Calculated properties

Formula	Case	Functional	Remark	Result
the gas-phase ligand exchange RhH(CO)4 + Zn(C2H5)2 → Rh(C2H5)(CO)4 + ZnH(C2H5)	-	PBE0-D3(BJ) on a saddle from the learned potential OrbMol-v2	not checked against measurements; DFT didn't confirm this saddle	transition-state electronic energy relative to the separated reactants (singlet path) 218.1 kJ/mol
ligand redistribution PtF6(g) + SiCl4(g) → PtClF5(g) + SiCl3F(g)	-	PBE0-D3(BJ) on a saddle from the learned potential OrbMol-v2	not checked against measurements; DFT didn't confirm this saddle; strong spin-orbit coupling is left out	transition-state electronic energy relative to the separated reactants (triplet path, step 1 of 2) -13.7 kJ/mol
gas-phase insertion reaction of SiCl2 with Ta(CH3)3Cl2 giving Ta(SiCl2CH3)(CH3)2Cl2	-	PW6B95-D3(BJ) on a saddle from the learned potential OrbMol-v2	not checked against measurements; DFT didn't confirm this saddle	transition-state electronic energy relative to the separated reactants (singlet path) -19.8 kJ/mol
oxidative addition reaction RuCl4 + HCl → RuHCl5 in the gas phase	-	ωB97M-V on a saddle from the learned potential OrbMol-v2	not checked against measurements; DFT didn't confirm this saddle; a ground state's spin is unsure	transition-state electronic energy relative to the separated reactants (triplet path) 220.2 kJ/mol
gas-phase ligand exchange Rh(acac)(cod) + AlH(CH3)2 → RhH(cod) + Al(acac)(CH3)2	acac: acetylacetonate, cod: 1,5-cyclooctadiene	r2SCAN-D4 on a saddle from the learned potential OrbMol-v2	not checked against measurements; DFT didn't confirm this saddle	transition-state electronic energy relative to the separated reactants (singlet path, step 2 of 2) -123.3 kJ/mol
ligand redistribution Ta(CH3)2Br3(g) + Al(CH3)3(g) → Ta(CH3)3Br2(g) + Al(CH3)2Br(g)	-	PBE0-D3(BJ) on a saddle from the learned potential OrbMol-v2	not checked against measurements; DFT didn't confirm this saddle	transition-state electronic energy relative to the separated reactants (singlet path, step 2 of 2) -47.1 kJ/mol
gas-phase silylation reaction VCl4 + Si2H6 → V(SiH3)Cl3 + SiH3Cl	-	PBE0-D3(BJ) on a saddle from the learned potential OrbMol-v2	not checked against measurements; DFT didn't confirm this saddle	transition-state electronic energy relative to the separated reactants (doublet path) 128.2 kJ/mol
gas-phase silylation reaction Ti(CH3)Cl3 + Si2Cl6 → Ti(SiCl3)Cl3 + SiCl3CH3	-	ωB97M-V on a saddle from the learned potential OrbMol-v2	not checked against measurements; DFT didn't confirm this saddle	transition-state electronic energy relative to the separated reactants (singlet path) 198.7 kJ/mol
gas-phase ligand exchange Rh(EtCp)(CO)2 + Al(CH3)3 → Rh(CH3)(CO)2 + Al(EtCp)(CH3)2	-	r2SCAN-D4 on a saddle from the learned potential OrbMol-v2	not checked against measurements; DFT didn't confirm this saddle	transition-state electronic energy relative to the separated reactants (singlet path, step 2 of 2) 24.6 kJ/mol
gas-phase silylation reaction ZrF4 + Si2Cl6 → Zr(SiCl3)F3 + SiCl3F	-	PW6B95-D3(BJ) on a saddle from the learned potential OrbMol-v2	not checked against measurements; DFT didn't confirm this saddle	transition-state electronic energy relative to the separated reactants (singlet path) 139.5 kJ/mol
protonolysis reaction TiCl4 + CH3C(O)OH → Ti(CH3C(O)O)Cl3 + HCl in the gas phase	-	PBE0-D3(BJ) on a saddle from the learned potential OrbMol-v2	not checked against measurements; DFT didn't confirm this saddle	transition-state electronic energy relative to the separated reactants (singlet path) 6.7 kJ/mol
the gas-phase protolysis IrHF5 + H2 → IrH2F4 + HF	-	ωB97M-V on a saddle from the learned potential OrbMol-v2	not checked against measurements; DFT didn't confirm this saddle; a far lower saddle may exist; strong spin-orbit coupling is left out	transition-state electronic energy relative to the separated reactants (doublet path, step 2 of 2) 21.5 kJ/mol
W(NH2)Br4 + NH3 → W(NH2)2Br3 + HBr (gas-phase protonolysis)	-	PBE0-D3(BJ) on a saddle from the learned potential OrbMol-v2	not checked against measurements; DFT didn't confirm this saddle; strong spin-orbit coupling is left out	transition-state electronic energy relative to the separated reactants (doublet path) 19.9 kJ/mol
formation of Al(CH3)2 and HF from AlH(CH3)2 and a free F atom via gas-phase abstraction	-	PW6B95-D3(BJ) on a saddle from the learned potential OrbMol-v2	not checked against measurements; DFT didn't confirm this saddle	transition-state electronic energy relative to the separated reactants (doublet path) -229.9 kJ/mol
gas-phase oxidative addition WCp2 + N2H4 → W(NH2)2Cp2	-	PBE0-D3(BJ) on a saddle from the learned potential OrbMol-v2	not checked against measurements; DFT didn't confirm this saddle; strong spin-orbit coupling is left out	transition-state electronic energy relative to the separated reactants (singlet path) 160.8 kJ/mol; transition-state electronic energy relative to the separated reactants (triplet path) 185.2 kJ/mol
oxidative addition reaction RuH2(PF3)3 + HI → RuH3I(PF3)3 in the gas phase	-	PW6B95-D3(BJ) on a saddle from the learned potential OrbMol-v2	not checked against measurements; DFT didn't confirm this saddle	transition-state electronic energy relative to the separated reactants (singlet path, step 2 of 2) -71.3 kJ/mol
formation of W(CH2)(CH3)5 and HCl from W(CH3)6 and a free Cl atom via gas-phase abstraction	-	PBE0-D3(BJ) on a saddle from the learned potential OrbMol-v2	not checked against measurements; DFT didn't confirm this saddle	transition-state electronic energy relative to the separated reactants (doublet path) -43.4 kJ/mol
the gas-phase ligand exchange TiHF3 + AlH3 → TiH2F2 + AlH2F	-	r2SCAN-D4 on a saddle from the learned potential OrbMol-v2	not checked against measurements; DFT didn't confirm this saddle	transition-state electronic energy relative to the separated reactants (singlet path, step 2 of 2) -103.4 kJ/mol
ligand redistribution RhF6(g) + Ga(CH3)3(g) → Rh(CH3)F5(g) + Ga(CH3)2F(g)	-	PBE0-D3(BJ) on a saddle from the learned potential OrbMol-v2	not checked against measurements; DFT didn't confirm this saddle	transition-state electronic energy relative to the separated reactants (quartet path, step 2 of 2) -224.6 kJ/mol
gas-phase abstraction Si(CH3)3(N(CH3)2) + F → Si(CH3)3(N(CH2)(CH3)) + HF	-	PBE0-D3(BJ) on a saddle from the learned potential OrbMol-v2	not checked against measurements; DFT didn't confirm this saddle	transition-state electronic energy relative to the separated reactants (doublet path) -16.1 kJ/mol